First-principles data

With r2SCAN, we obtain for monoclinic Hf18Mo8B3 (space group C2/m) a modulus of rigidity (G) of 65 GPa and an elastic modulus (E) of 170 GPa.
With r²SCAN+rVV10 with HSE06 band edges, we obtain for the hexagonal MgB2(10-11)/rock-salt MgO(100) interface, lattice match 2 (remark: this method failed a lab check: a barrier's change between two metals on one substrate) an n-SBH of 2.23 eV and a p-SBH of 4.46 eV.
With r2SCAN, we obtain for the HfO2–Mg interface (remark: a learned potential made the glass; this method failed a lab check: effective work function on HfO₂) an effective work function of the metal on the dielectric of 3.23 eV.
Calculations on the CsCl-type NdZn(111)/cubic CdF2(111) interface, lattice match 2 with r²SCAN+rVV10 with HSE06 band edges (remark: this method failed a lab check: a barrier's change between two metals on one substrate; 4f levels left out) yield an n-SBH of 0.105 eV and a p-SBH of 5.12 eV.
With r²SCAN+rVV10 with HSE06 band edges, we obtain for Pm-3m KMgF3(100) on Fm-3m Ba2MgWO6(100) a VBO (film − the substrate) of -3.21 eV and a CBO (film − the substrate) of 2.30 eV.
With r2SCAN, we obtain for tetragonal Na2ZnSiS4 (space group I-4) a clamped-ion permittivity ε_∞ computed with the r2SCAN functional of 4.10.
Calculations on 4H SiC(10-10) on R-3m CuGaO2(11-20) with r²SCAN+rVV10 with HSE06 band edges yield a VBO (film − the substrate) of -0.367 eV and a CBO (film − the substrate) of 0.334 eV.
Calculations on ZnS(110) contacted by Ca with r²SCAN with HSE06 band edges (remark: this method failed a lab check: a barrier's change between two contacts on one III–V crystal; this method failed a lab check: a barrier's change between two nitrides or other such compounds on Si or Ge) yield an n-SBH of 0.725 eV and a p-SBH of 2.63 eV.
With r²SCAN+rVV10 with HSE06 band edges, we obtain for the tetragonal TlInSe2(211)/rhombohedral RbPrSe2(10-11) interface (remark: 4f levels left out) a VBO (film − the substrate) of 0.664 eV and a CBO (film − the substrate) of -0.902 eV.
Calculations on Pnma SrV2O6(100) on Fm-3m PbS(111) with r²SCAN+rVV10 with HSE06 band edges yield a VBO (film − the substrate) of -3.80 eV and a CBO (film − the substrate) of -0.0404 eV.
Calculations on a hexagonal TaS2(0001)/NaCl-type ThGe(100) junction with r²SCAN+rVV10 yield an ideal work of separation (W_sep) of 1.38 J/m^2, a shortest interatomic distance across the interface of 2.48 angstrom and a contact potential V_c of 2.27 eV.
With r²SCAN+rVV10 with HSE06 band edges, we obtain for the cubic KBr(100)/enargite-type Cu3PSe4(110) interface a VBO (film − the substrate) of -1.52 eV and a CBO (film − the substrate) of 2.93 eV.
With r²SCAN+rVV10, we obtain for a rhombohedral BaTiO3(11-20)/monoclinic AlGa3N4(010) [wurtzite (11-20)] junction an ideal work of separation (W_sep) of 1.64 J/m^2 and a shortest interatomic distance across the interface of 1.76 angstrom.
With r²SCAN+rVV10 with HSE06 band edges, we obtain for P4/nmm PrSF(001) on Fd-3m Si(110), fit 2 (remark: 4f levels left out) a VBO (film − the substrate) of -2.09 eV and a CBO (film − the substrate) of -1.13 eV.
With r²SCAN+rVV10 with HSE06 band edges, we obtain for F-43m CuBr(110) on I-42d CuAlSe2(110) a VBO (film − the substrate) of -0.0306 eV and a CBO (film − the substrate) of -0.153 eV.
With r²SCAN+rVV10 with HSE06 band edges, we obtain for ZrSSe/MoS2 bilayer a CBO (top layer − the bottom layer) of -0.805 eV.
With r²SCAN+rVV10 with HSE06 band edges, we obtain for the body-centered tetragonal In(101)/tetragonal AgAlS2(101) interface (remark: this method failed a lab check: a barrier's change between two metals on one substrate) an n-SBH of 1.56 eV and a p-SBH of 1.64 eV.
With r²SCAN+rVV10 with HSE06 band edges, we obtain for the B2 TbMg(110)/tetragonal ZnF2(110) interface (remark: this method failed a lab check: a barrier's change between two metals on one substrate; 4f levels left out) an n-SBH of 0.435 eV and a p-SBH of 5.72 eV.
Calculations on Fm-3m Cu(100) on P21/c Pd7Se2(001) with r²SCAN+rVV10 yield an ideal work of separation (W_sep) of 2.91 J/m^2, a shortest interatomic distance across the interface of 2.47 angstrom and a contact potential V_c of -0.309 eV.
With r²SCAN+rVV10, we obtain for the Ti(0001)/MgO(110) interface (remark: this method failed a lab check: a work of adhesion's change between two substrates) a separation work of 2.89 J/m^2, a W_adh (upper limit 2 × metal surface energy) of 2.89 J/m^2 and a contact angle θ of 78.4 deg.
Calculations on a hcp Os(0001)/TiO2(101) (P42/mnm) junction with r²SCAN+rVV10 yield a shortest interatomic distance across the interface of 2.02 angstrom and an interface dipole barrier of 0.331 eV.
With HSE06 with r²SCAN's spin-orbit shift, we obtain for MgPSe3 on PtO2 a calculated bandgap of the bottom layer of 3.43 eV and a calculated bandgap of the top layer of 3.04 eV.
With HSE06+SOC, we obtain for an In0.3125Ga0.6875As0.125Sb0.875/In0.5Al0.5As0.4375Sb0.5625 heterostructure, coherently strained to (001)-oriented GaSb a CBO (second layer − the first layer) of 0.238 eV, a VBO (first layer − the second layer) of 0.432 eV, a calculated bandgap of the first layer of 0.333 eV and a calculated bandgap of the second layer of 1.00 eV.
Calculations on tetragonal LaRuGeF (space group P4/nmm) with r2SCAN yield a modulus of rigidity (G) of 52 GPa and an elastic modulus (E) of 134 GPa.